Computed values

When ordered Mg₀.₄Cd₀.₆S₀.₆Te₀.₄ (R3m, #160) (+1.6% [112̄0] uniaxial strain) is calculated with HSE06, the lattice constant a is 4.294 Å, the c is 52.78 Å, the volumetric mass density is 4.309 g/cm^3, the average nearest-neighbour interatomic distance is 2.573 Å, the distance from sulfur to the closest atom in its first coordination shell is 2.447 Å and the longest S–neighbour distance in the first coordination sphere is 2.609 Å.
When La3Ni2Au2 (C2/m) is calculated with GGA-PBEsol, the lattice constant a is 11.06 Å, the cell length b is 3.923 Å, the c is 7.965 Å, the volumetric mass density is 9.574 g/cm^3, the average nearest-neighbour interatomic distance is 2.698 Å and the angle between the a and c axes of the conventional cell is 111.3 °.